Computed values

Crystal	System	Functional	Bond distance R(Ga–I) [angstrom]
gaseous gallium triiodide (GaI3)	Ga atom (bonded to 3 I), isolated gas-phase molecule	r2SCAN+rVV10	2.46